Calculated properties

Crystal; Symmetry; Case; Theory; Result; observed
Cd2HgZnTe4 (cadmium mercury zinc telluride); #8; -; PET-OMat-S (machine-learned potential); lowest zone-center optical phonon frequency (negative if imaginary) -55.80 cm-1; -
CaIn2P2 (calcium indium phosphide); #194; -; RPBE; lowest zone-center optical phonon frequency (negative if imaginary) 36.16 cm-1; -
Cu3Au-type PdCu3; -; (111) plane strained biaxially by +2%, remaining dimensions unchanged; r2SCAN; lowest zone-center optical phonon frequency (negative if imaginary) 129.9 cm-1; -
cubic hafnium oxide; -; -; PET-OMat-S (machine-learned potential); lowest zone-center optical phonon frequency (negative if imaginary) 235.2 cm-1; -
InGaAl2O6 (indium gallium aluminum oxide); #146; -; PBEsol; lowest zone-center optical phonon frequency (negative if imaginary) 156.8 cm-1; -
AlN; F-43m; +0.8% biaxial strain in the (001) plane; r2SCAN; "lowest zone-center optical phonon frequency (negative if imaginary) 651.3 cm-1; relative permittivity εr (electronic contribution, averaged over directions) 4.269"; unstrained AlN (zinc blende, F-43m): electronic permittivity 4.2
GeSiC2; P3m1; -; PBE; lowest zone-center optical phonon frequency (negative if imaginary) 206.1 cm-1; -
SnZrO3 (tin zirconium oxide); #221; pressurized to 5 GPa; PBEsol; lowest zone-center optical phonon frequency (negative if imaginary) -196.9 cm-1; -
zirconium silicate; #216; pressurized to 5 GPa; PET-OMat-S (machine-learned potential); lowest zone-center optical phonon frequency (negative if imaginary) -116.5 cm-1; -
BaSrZr2O6 (barium strontium zirconium oxide); #121; -; MACE-MPA-0 (machine-learned potential); lowest zone-center optical phonon frequency (negative if imaginary) -61.24 cm-1; -
MoTiN2 (molybdenum titanium nitride); #123; -; PET-OMat-S (machine-learned potential); lowest zone-center optical phonon frequency (negative if imaginary) -287.2 cm-1; -
RuAg2Co3 intermetallic; #156; -; MACE-MPA-0 (machine-learned potential); lowest zone-center optical phonon frequency (negative if imaginary) 39.69 cm-1; -
InScSTe2; -; freestanding sheet, biaxial strain ε∥ = +1%; PBEsol; lowest zone-center optical phonon frequency (negative if imaginary) 15.48 cm-1; -
zinc germanium nitride; #160; (0001) in-plane biaxial strain of -0.8%; LDA; lowest zone-center optical phonon frequency (negative if imaginary) 122.6 cm-1; -
GeSb2Se4; #119; -; SevenNet-l3i5 (machine-learned potential); lowest zone-center optical phonon frequency (negative if imaginary) -111.4 cm-1; -
zinc-blende copper(I) chloride; #216; +1% uniaxial deformation along [001]; PBE+D4; lowest zone-center optical phonon frequency (negative if imaginary) 149.5 cm-1; -